Computed values

PET-OMAD-S (machine-learned potential) gives As₃GaIn₃N (space group Cm) a maximum zone-centre vibrational frequency of the computational cell of 488.0 cm-1.
DFT-PBEsol gives O₃RaZr (space group Pm3̄m) a maximum zone-centre vibrational frequency of the computational cell of 762.6 cm-1.
DFT-r2SCAN gives beryllium oxide (space group F4̄3m) a maximum zone-centre vibrational frequency of the computational cell of 925.5 cm-1.
DFT-r2SCAN predicts that ordered Sr₂Si₀.₅Ge₀.₅O₄ (space group F222) has a maximum zone-centre vibrational frequency of the computational cell of 883.6 cm-1 and a ΔE_mix vs. Fddd Sr₂GeO₄ and Fddd Sr₂SiO₄ of 3.438 meV per atom.
DFT-r2SCAN gives SrMn2P2 (space group Fmmm) (remark: doubtful) a maximum zone-centre vibrational frequency of the computational cell of 376.7 cm-1.
PET-OMAD-S (machine-learned potential) gives AlNb₂W (space group P4/mmm) a maximum zone-centre vibrational frequency of the computational cell of 316.4 cm-1.
PET-OMat-S (machine-learned potential) predicts that NaAgCl2 (space group P-4m2) has a maximum zone-centre vibrational frequency of the computational cell of 204.1 cm-1.
r²SCAN+rVV10 gives tungsten diselenide (space group R3̄m) a maximum zone-centre vibrational frequency of the computational cell of 271.0 cm-1.
SevenNet-0+D3(BJ) (machine-learned potential) gives La2TeSeCl2 (space group Pmm2) a maximum zone-centre vibrational frequency of the computational cell of 198.1 cm-1.
MACE-MPA-0 (machine-learned potential) predicts that YScNb2O8 (space group I-4) has a maximum zone-centre vibrational frequency of the computational cell of 763.4 cm-1.
DFT-r2SCAN predicts that As₃B₄P (space group Cm) has a maximum zone-centre vibrational frequency of the computational cell of 745.1 cm-1 and a ΔE_mix vs. P63mc BAs and P63mc BP of 12.52 meV per atom.
PET-OMat-S (machine-learned potential) gives ordered Mg₀.₂₅Hg₀.₇₅Te (space group P4̄3m) a maximum zone-centre vibrational frequency of the computational cell of 228.8 cm-1 and a ΔE_mix vs. F4̄3m HgTe and F4̄3m MgTe of 10.54 meV per atom.
DFT-r2SCAN gives BaO₆SrTaTl (space group F4̄3m) a maximum zone-centre vibrational frequency of the computational cell of 832.0 cm-1.
MACE-MPA-0+D3(BJ) (machine-learned potential) predicts that F₄Rb₂V (space group I4/mmm) (+1% equibiaxial strain in (001)) has a maximum zone-centre vibrational frequency of the computational cell of 448.5 cm-1, a strain energy per atom of 1.198 meV per atom and a half-trace of the in-plane stress tensor (compression negative) of 1.040 GPa.
DFT-r2SCAN predicts that FrH₃Rb₂ (space group P3̄m1) has a maximum zone-centre vibrational frequency of the computational cell of 730.7 cm-1.
PET-MAD-S 1.6 (machine-learned potential) gives ClI₃InNaRb₂ (space group Pm) a maximum zone-centre vibrational frequency of the computational cell of 152.1 cm-1.